Q: What does r²SCAN give for the $\mathrm{Rh_{Sc}}$ defect (8-fold site) in Sc$_5$Si$_3$ (#193) (sublattice concentration 1/20)?
A: The substitution energy is 0.28 eV.

Q: What does PET-OMat-S (machine-learned potential) give for W substituting for Ti (site 1 of 3) in Ti4Ni3 (R-3) (1 in 16)?
A: The substitution energy is -0.35 eV.

Q: What does rVV10 give for S substituting for Se (next to 1 Mo and 2 Ti) in TiMo3Se3Te5 (P1) (1 in 6) (remark: doubtful: it relaxed to a cell whose proportions differ from the given one's by over 8%)?
A: The substitution energy is -0.60 eV.

Task: estimate the r²SCAN result for the $\mathrm{Br_{Te}}$ defect (site 6 of 6) in Mo$_3$HfSe$_2$Te$_6$ (#156) (sublattice concentration 1/24) (remark: doubtful: it includes the strain energy of another functional's geometry).
Answer: substitution energy -1.34 eV

Q: What does BEEF-vdW give for the $\mathrm{Ga_{Nb}}$ defect (12-fold site) in Nb$_3$B$_2$ (#127) (sublattice concentration 1/18) (remark: doubtful: it includes the strain energy of another functional's geometry)?
A: The substitution energy is 0.80 eV.

Task: estimate the HSE06 result for the $\mathrm{Ge_{Al}}$ defect (next to 6 Al, 4 Cu and 4 Rh) in Al$_3$Cu$_2$Rh (#123) (sublattice concentration 1/12).
Answer: substitution energy 1.55 eV

Q: What does r2SCAN+rVV10 give for the $\mathrm{Cr_{Ru}}$ defect in RuLaSbO$_6$ (#149) (sublattice concentration 1/6)?
A: The substitution energy is -3.74 eV.

Q: What does r²SCAN give for the $\mathrm{Bi_{Ge}}$ defect in a sheet of TaGeTe$_4$ (sublattice concentration 1/6) (remark: doubtful: the cells may differ in a second way, such as a distortion that only some of them made, so their differences needn't come from the stated change)?
A: The substitution energy is 0.37 eV.